{"compound": "Ga₂Cl₆ on the bare copper (111) surface", "system": "coverage 1.14 per nm², intact", "method": "r2SCAN+rVV10", "remark": "partly dissociated, with a bond stretched by over 18%; at best metastable, as a reacted form is lower in r2SCAN+rVV10", "d_min(Cl_ads-Cu_surf) [Å]": 2.45, "d_min(Ga_ads-Cu_surf) [Å]": 2.49, "largest change in Ga-Cl bond length on adsorption [Å]": 1.829}